formula & space group & theory & volume per atom [Å3/atom] \\
\hline
orthorhombic ordered ZrSi0.5Ge0.5 & No. 31 & PET-MAD-S 1.6 (machine-learned potential) & 18 \\
rhombohedral SnBiSbTe4 & No. 160 & rev-vdW-DF2 & 33 \\